Cu3Si (P63/mmc), (0001) surface, 4.1 Å film; r2SCAN+D4 (remark: doubtful); electronic DOS in a window of about ±0.2 eV centered on the Fermi energy: 0.424 states/eV per atom
intermetallic Ir<sub>2</sub>Rh, thin film exposing the (001) face, t ≈ 11 Å, outermost Rh atoms replaced with Ag; PBEsol; electronic DOS in a window of about ±0.2 eV centered on the Fermi energy: 1.293 states/eV per atom